With r2SCAN, we obtain for the (0001) surface of Fe2Co2Al (R-3m) (4.1 Å film) a work function φ of 4.00 eV. With TASK, we obtain for the NbNi3(0001) surface (P6_3/mmc) (film thickness 6.4 Å) a work function φ of 4.53 eV. Calculations on the CmPd3(111) surface (Pm-3m) (film thickness 4.7 Å) with PBEsol (remark: not the ground state) yield a work function φ of 4.01 eV. With HSE06, we obtain for a (001) slab of CaPd2Sn (~11 Å thick, indexed on the ordered crystal's axes) a work function φ of 2.93 eV. Calculations on the Co3Al4(0001) surface (R-3m) (film thickness 6.4 Å) with HSE03 yield a work function φ of 4.27 eV. Calculations on the Ti5CrRh4(110) surface (P4/mmm) (film thickness 4.2 Å) with PBEsol yield a work function φ of 4.17 eV. Calculations on the Ca2ZnGa6(110) surface (C2/m) (film thickness 10.1 Å) with r2SCAN (remark: doubtful: the cells may differ in a second way, such as a distortion that only some of them made, so their differences needn't come from the stated change) yield a work function φ of 3.23 eV. With r2SCAN, we obtain for the (001) surface plane of PuSb (plutonium monoantimonide) (Fm-3m) (film thickness 6.1 Å) a work function φ of 4.19 eV.